Computed values

Be2(BO3)F (space group R32) by GGA-PBE => magnetization M 0.00 μB/atom
monoclinic P4S3Br2 (space group C2) by r2SCAN+D4 => magnetization M 0.00 μB/atom
Ni2MnSi (space group I4/mmm) by r²SCAN => magnetization M 1.16 μB/atom
monoclinic RbBi2F7 (space group C2) by r²SCAN => magnetization M 0.00 μB/atom
rhombohedral PbMgMn2O6 (space group R-3) by r2SCAN+rVV10 => magnetization M 0.00 μB/atom
orthorhombic YCu2BS4 (space group Ama2) by GGA-PBE => magnetization M 0.00 μB/atom
tetragonal CsSc2F7 (space group P4/mmm) by r²SCAN => magnetization M 0.00 μB/atom
cubic V2TcSi (space group F-43m) by r²SCAN => magnetization M 0.58 μB/atom
La2MnRuO6 (space group P21/c) by r²SCAN (remark: the magnetic order is undecided) => magnetization M 0.30 μB/atom
triclinic MnSbClF4 (space group P-1) by r2SCAN+rVV10 => magnetization M 0.00 μB/atom
monoclinic SrRhH7 (space group C2) by r²SCAN => magnetization M 0.00 μB/atom
KTaN2 (space group I-42d) by r2SCAN+rVV10 => magnetization M 0.00 μB/atom